r2SCAN+SOC run on KMgN2H3 in Pnma, #62, holes finished: Seebeck coefficient at 300 K and a carrier concentration of 1e+18 cm⁻³ = 693 μV/K, Seebeck coefficient at 300 K and a carrier concentration of 1e+19 cm⁻³ = 495 μV/K, Seebeck coefficient at 300 K and a carrier concentration of 1e+20 cm⁻³ = 296 μV/K, Seebeck coefficient at 300 K and a carrier concentration of 1e+21 cm⁻³ = 87 μV/K
r2SCAN+SOC run on SnSe2 in R-3m, electrons (remark: The undoped crystal's own electrons and holes change the coefficient by 10 μV/K or more up to 10¹⁸ per cm³ at 600 K and up to 10¹⁹ at 900 K, and the second set's often at heavier doping and lower temperature too. Those values hang on the gap, and on giving electrons and holes the same relaxation time. r2SCAN usually makes a gap too narrow. HSE06 gives these bands a gap of 0.95 eV) finished: Seebeck coefficient at 300 K and a carrier concentration of 1e+18 cm⁻³ = -463 μV/K, Seebeck coefficient at 300 K and a carrier concentration of 1e+19 cm⁻³ = -269 μV/K, Seebeck coefficient at 300 K and a carrier concentration of 1e+20 cm⁻³ = -102 μV/K, Seebeck coefficient at 300 K and a carrier concentration of 1e+21 cm⁻³ = -25 μV/K
HSE06+SOC run on WCu2Se4 in P-42m, #111, negative charge carriers (e⁻) finished: Seebeck coefficient at 300 K and a carrier concentration of 1e+18 cm⁻³ = -557 μV/K, Seebeck coefficient at 300 K and a carrier concentration of 1e+19 cm⁻³ = -360 μV/K, Seebeck coefficient at 300 K and a carrier concentration of 1e+20 cm⁻³ = -171 μV/K, Seebeck coefficient at 300 K and a carrier concentration of 1e+21 cm⁻³ = -48 μV/K
HSE06+SOC run on Zn3MgS4 in Pm, #6, holes finished: Seebeck coefficient at 300 K and a carrier concentration of 1e+18 cm⁻³ = 564 μV/K, Seebeck coefficient at 300 K and a carrier concentration of 1e+19 cm⁻³ = 369 μV/K, Seebeck coefficient at 300 K and a carrier concentration of 1e+20 cm⁻³ = 191 μV/K, Seebeck coefficient at 300 K and a carrier concentration of 1e+21 cm⁻³ = 73 μV/K
HSE06+SOC run on Bi3AsS6 in Cmc21, electrons finished: Seebeck coefficient at 300 K and a carrier concentration of 1e+18 cm⁻³ = -628 μV/K, Seebeck coefficient at 300 K and a carrier concentration of 1e+19 cm⁻³ = -430 μV/K, Seebeck coefficient at 300 K and a carrier concentration of 1e+20 cm⁻³ = -234 μV/K, Seebeck coefficient at 300 K and a carrier concentration of 1e+21 cm⁻³ = -47 μV/K
r2SCAN+SOC run on PdHgCs2Cl6 in I4/mmm, #139, holes (remark: The undoped crystal's own electrons and holes change the coefficient by 10 μV/K or more up to 10¹⁸ per cm³ at 900 K, and the second set's often at heavier doping and lower temperature too. Those values hang on the gap, and on giving electrons and holes the same relaxation time. r2SCAN usually makes a gap too narrow. HSE06 gives these bands a gap of 2.15 eV) finished: Seebeck coefficient at 300 K and a carrier concentration of 1e+18 cm⁻³ = 588 μV/K, Seebeck coefficient at 300 K and a carrier concentration of 1e+19 cm⁻³ = 390 μV/K, Seebeck coefficient at 300 K and a carrier concentration of 1e+20 cm⁻³ = 202 μV/K, Seebeck coefficient at 300 K and a carrier concentration of 1e+21 cm⁻³ = 81 μV/K
r2SCAN+SOC run on scheelite-type MoCaO4, holes finished: Seebeck coefficient at 300 K and a carrier concentration of 1e+18 cm⁻³ = 735 μV/K, Seebeck coefficient at 300 K and a carrier concentration of 1e+19 cm⁻³ = 537 μV/K, Seebeck coefficient at 300 K and a carrier concentration of 1e+20 cm⁻³ = 342 μV/K, Seebeck coefficient at 300 K and a carrier concentration of 1e+21 cm⁻³ = 164 μV/K
HSE06+SOC run on anti-K2NiF4-type Ca4As2O, holes finished: Seebeck coefficient at 300 K and a carrier concentration of 1e+18 cm⁻³ = 478 μV/K, Seebeck coefficient at 300 K and a carrier concentration of 1e+19 cm⁻³ = 284 μV/K, Seebeck coefficient at 300 K and a carrier concentration of 1e+20 cm⁻³ = 117 μV/K, Seebeck coefficient at 300 K and a carrier concentration of 1e+21 cm⁻³ = 42 μV/K
r2SCAN+SOC run on TmKS2 in R-3m, #166, holes finished: Seebeck coefficient at 300 K and a carrier concentration of 1e+18 cm⁻³ = 499 μV/K, Seebeck coefficient at 300 K and a carrier concentration of 1e+19 cm⁻³ = 307 μV/K, Seebeck coefficient at 300 K and a carrier concentration of 1e+20 cm⁻³ = 153 μV/K, Seebeck coefficient at 300 K and a carrier concentration of 1e+21 cm⁻³ = 47 μV/K
r2SCAN+SOC run on CuLaBaTeSe2 in Cmcm, #63, holes (remark: The undoped crystal's own electrons and holes change the coefficient by 10 μV/K or more up to 10¹⁸ per cm³ at 900 K, and the second set's often at heavier doping and lower temperature too. Those values hang on the gap, and on giving electrons and holes the same relaxation time. r2SCAN usually makes a gap too narrow. HSE06 gives these bands a gap of 1.56 eV) finished: Seebeck coefficient at 300 K and a carrier concentration of 1e+18 cm⁻³ = 481 μV/K, Seebeck coefficient at 300 K and a carrier concentration of 1e+19 cm⁻³ = 288 μV/K, Seebeck coefficient at 300 K and a carrier concentration of 1e+20 cm⁻³ = 128 μV/K, Seebeck coefficient at 300 K and a carrier concentration of 1e+21 cm⁻³ = 38 μV/K
r2SCAN+SOC run on karrooite (Ti2MgO5), holes finished: Seebeck coefficient at 300 K and a carrier concentration of 1e+18 cm⁻³ = 707 μV/K, Seebeck coefficient at 300 K and a carrier concentration of 1e+19 cm⁻³ = 510 μV/K, Seebeck coefficient at 300 K and a carrier concentration of 1e+20 cm⁻³ = 322 μV/K, Seebeck coefficient at 300 K and a carrier concentration of 1e+21 cm⁻³ = 171 μV/K
HSE06+SOC run on Cu4CdZnSn2S8 in P-42m, electrons finished: Seebeck coefficient at 300 K and a carrier concentration of 1e+18 cm⁻³ = -264 μV/K, Seebeck coefficient at 300 K and a carrier concentration of 1e+19 cm⁻³ = -102 μV/K, Seebeck coefficient at 300 K and a carrier concentration of 1e+20 cm⁻³ = -29 μV/K
r2SCAN+SOC run on scheelite-type ReKO4, holes (remark: The holes are so heavy that they may hop rather than move in bands, which the calculation assumes) finished: Seebeck coefficient at 300 K and a carrier concentration of 1e+18 cm⁻³ = 797 μV/K, Seebeck coefficient at 300 K and a carrier concentration of 1e+19 cm⁻³ = 599 μV/K, Seebeck coefficient at 300 K and a carrier concentration of 1e+20 cm⁻³ = 402 μV/K, Seebeck coefficient at 300 K and a carrier concentration of 1e+21 cm⁻³ = 215 μV/K
r2SCAN+SOC run on AlCuCOCl4 in P-1, #2, negative charge carriers (e⁻) (remark: The electrons are so heavy that they may hop rather than move in bands, which the calculation assumes) finished: Seebeck coefficient at 300 K and a carrier concentration of 1e+18 cm⁻³ = -780 μV/K, Seebeck coefficient at 300 K and a carrier concentration of 1e+19 cm⁻³ = -581 μV/K, Seebeck coefficient at 300 K and a carrier concentration of 1e+20 cm⁻³ = -383 μV/K, Seebeck coefficient at 300 K and a carrier concentration of 1e+21 cm⁻³ = -184 μV/K
r2SCAN+SOC run on K2S in Fm-3m, electrons finished: Seebeck coefficient at 300 K and a carrier concentration of 1e+18 cm⁻³ = -368 μV/K, Seebeck coefficient at 300 K and a carrier concentration of 1e+19 cm⁻³ = -181 μV/K, Seebeck coefficient at 300 K and a carrier concentration of 1e+20 cm⁻³ = -53 μV/K
r2SCAN+SOC run on Na2W4O13 in C2/m, electrons finished: Seebeck coefficient at 300 K and a carrier concentration of 1e+18 cm⁻³ = -558 μV/K, Seebeck coefficient at 300 K and a carrier concentration of 1e+19 cm⁻³ = -360 μV/K, Seebeck coefficient at 300 K and a carrier concentration of 1e+20 cm⁻³ = -164 μV/K, Seebeck coefficient at 300 K and a carrier concentration of 1e+21 cm⁻³ = -26 μV/K